Computed values

| Formula | Symmetry | Functional | Result | experiment |
|---|---|---|---|---|
| Al₄AsSe₃ | I4/mmm, no. 139 | r2SCAN meta-GGA | density ρ 4.476 g cm⁻³; mean NN distance 2.655 Å; lattice parameter a 5.372 Å; c lattice constant 10.79 Å; Se-site bond length averaged over the 6 nearest neighbours 2.701 Å | - |
| Ge₂Te₂SSe | Cm, no. 8 | rVV10 | density ρ 4.459 g cm⁻³; mean NN distance 2.442 Å; lattice parameter a 11.48 Å; lattice parameter b 6.328 Å; c lattice constant 6.158 Å; conventional unit cell angle β 121.6 degrees | - |
| HfZrCO | P4/mmm, no. 123 | r2SCAN meta-GGA | density ρ 10.11 g cm⁻³; mean NN distance 2.289 Å; lattice parameter a 3.268 Å; c lattice constant 4.578 Å; O-site bond length averaged over the 6 nearest neighbours 2.303 Å | - |
| Ag₂AlGaS₃Te | P1, no. 1 | r2SCAN meta-GGA | density ρ 4.751 g cm⁻³; mean NN distance 2.384 Å; lattice parameter a 5.796 Å; lattice parameter b 6.038 Å; c lattice constant 6.687 Å; mean interatomic distance between aluminum and its 3 nearest neighbouring atoms 2.269 Å | - |
| Pb₃Zn₂Se₂Te₃ | Cm, no. 8 | GGA-PBEsol | density ρ 6.919 g cm⁻³; mean NN distance 2.696 Å; lattice parameter a 16.33 Å; lattice parameter b 4.207 Å; c lattice constant 11.03 Å; conventional unit cell angle β 125.0 degrees | - |
| ScClIBr | C2, no. 5 | HSE06+D3 | density ρ 3.474 g cm⁻³; mean NN distance 2.629 Å; lattice parameter a 6.936 Å; lattice parameter b 11.52 Å; c lattice constant 7.093 Å; conventional unit cell angle β 104.2 degrees | - |
| RhB | P6₃/mmc, no. 194 | r2SCAN meta-GGA | density ρ 9.330 g cm⁻³; mean NN distance 2.131 Å; lattice parameter a 3.366 Å; c lattice constant 4.126 Å; Rh-site bond length averaged over the 6 nearest neighbours 2.200 Å | a = 3.309, c = 4.224 Å (hexagonal) |
| ordered In₀.₂₅Ga₀.₇₅N | Pm, no. 6 | r2SCAN meta-GGA | density ρ 6.383 g cm⁻³; mean NN distance 1.963 Å; lattice parameter a 5.322 Å; lattice parameter b 3.263 Å; c lattice constant 5.693 Å; conventional unit cell angle β 90.12 degrees | - |
| ZrHfN2 | R-3m | r2SCAN meta-GGA | density ρ 10.44 g cm⁻³; mean NN distance 2.262 Å; lattice parameter a 3.215 Å; c lattice constant 15.87 Å; Zr-site bond length averaged over the 6 nearest neighbours 2.315 Å | - |
| MgScCu | I4mm, no. 107 | r2SCAN meta-GGA | density ρ 3.925 g cm⁻³; mean NN distance 2.745 Å; lattice parameter a 3.168 Å; c lattice constant 11.20 Å; Cu-site bond length averaged over the 8 nearest neighbours 2.745 Å | - |
| CdTlAsSe | R3m, no. 160 | r2SCAN meta-GGA | density ρ 6.532 g cm⁻³; mean NN distance 2.665 Å; lattice parameter a 4.391 Å; c lattice constant 21.50 Å; Tl-site bond length averaged over the 4 nearest neighbours 2.697 Å | - |
| ordered Cs₂S₀.₅Te₀.₅ | R3̄m, no. 166 | r2SCAN meta-GGA | density ρ 3.644 g cm⁻³; mean NN distance 3.605 Å; lattice parameter a 6.050 Å; c lattice constant 29.81 Å; Cs-site bond length averaged over the 10 nearest neighbours 4.062 Å | - |
| Sc₂GeSnO₆ | R3, no. 146 | r2SCAN meta-GGA | density ρ 5.018 g cm⁻³; mean NN distance 2.070 Å; lattice parameter a 5.410 Å; c lattice constant 14.77 Å; Ge-site bond length averaged over the 6 nearest neighbours 2.402 Å | - |
| Na2HgTe | Fm-3m | HSE06 hybrid DFT | density ρ 5.566 g cm⁻³; mean NN distance 3.310 Å; lattice parameter a 7.643 Å; Na-site bond length averaged over the 8 nearest neighbours 3.310 Å | - |
| Si3GeS4Se4 | Imm2 | r²SCAN+D3(BJ) | density ρ 3.317 g cm⁻³; mean NN distance 2.192 Å; lattice parameter a 7.065 Å; lattice parameter b 8.476 Å; c lattice constant 10.05 Å; mean interatomic distance between silicon and its 4 nearest neighbouring atoms 2.212 Å | - |
| HgCd₂S₃ | I4̄m2, no. 119 | r2SCAN meta-GGA | density ρ 5.619 g cm⁻³; mean NN distance 2.551 Å; lattice parameter a 4.178 Å; c lattice constant 17.66 Å; Hg-site bond length averaged over the 4 nearest neighbours 2.569 Å | - |